Simulation summary

PET-OMAD-S (machine-learned potential) run on Al3PSbAs (Cm) finished: Hill shear modulus = 33.51 GPa, E_VRH = 85.74 GPa, ω_max(Γ) of the simulation cell = 411.1 cm-1, mixing energy relative to Al₃PAs₂ and Al₃PSb₂ in the Cm structure = 17.18 meV/atom, νH = 0.279, empirical-model Hv = 5.060 GPa
DFT (PBE) run on TiSSe, neutral sulfur vacancy defect (VS) in a sheet, 36-atom cell finished: distance between the outermost atomic planes = 3.181 Å, average outward displacement of the defect's nearest neighbors = 0.430 Å, maximum atomic displacement in the host lattice = 0.430 Å
DFT (PBEsol) run on ordered LiGeTa₀.₅Nb₀.₅O₅ (P2₁/m, no. 11) (remark: doubtful: it includes the strain energy of another functional's geometry) finished: mixing energy relative to LiGeNbO₅ and LiGeTaO₅ in the Pnma structure = 0.926 meV/atom
DFT (PBEsol) run on cubic BaF₂, barium-site yttrium (YBa), 1 in 8 (remark: doubtful) finished: total magnetic moment per cell = 0.111 μ_B, highest spin moment of any atom = 0.004 μ_B
hybrid DFT (HSE06) run on C, substitutional boron (BC) in a sheet, 1 in 32 finished: calculated HOMO-LUMO gap = 0.000 eV
HSE06@PBE run on PbSiAsSb (R3m), sheet, 1 layer finished: calculated minimum direct band gap = 1.544 eV
PBE+D3(BJ) run on BaZrTe₆ (Amm2, no. 38), nanosheet, 1 layer (remark: doubtful) finished: cleavage energy Ecl = 0.5 J m-2
rev-vdW-DF2 run on GaBNSb (R3m, no. 160), neutral antimony vacancy defect (VSb), 28-atom cell finished: average outward displacement of the defect's nearest neighbors = 0.141 Å, maximum atomic displacement in the host lattice = 0.599 Å
r²SCAN+D3(BJ) run on SrCaSbI (P4/mmm) finished: stiffness matrix element C44 = 14.66 GPa, νH = 0.233
r²SCAN+D3(BJ) run on GaAl₂P₂As (010) (Imm2, no. 44), 7.8 Å film finished: E_vac − E_VBM = 5.7 eV
MACE-MPA-0 (machine-learned potential) run on MnCoSi (001) (Pnma, no. 62), 10.2 Å film finished: surface energy = 2.2 J m-2
DFT (PBE) run on PbSiGe₂ (R3m, no. 160) finished: unit-cell edge length a = 4.227 Å, lattice parameter c = 21.11 Å